Computed values

single Co adatom on O-covered Ir(111) (θ_O = 0.25 ML) by DFT-PBEsol (remark: not checked against measurements; the adatom is metastable, as it's lower once it enters or rearranges the surface; it may sink or react before it hops; functionals disagree on its spin; the added element's arrangement is assumed) → minimum activation energy for surface diffusion by hopping 0.877 eV
single W adatom on C-covered Cu(100) (θ_C = 0.25 ML) by RPBE (remark: not checked against measurements; a lower site may have been missed; the adatom is metastable, as it's lower once it enters or rearranges the surface; functionals disagree on its spin; the added element's arrangement is assumed) → minimum activation energy for surface diffusion by hopping 0.655 eV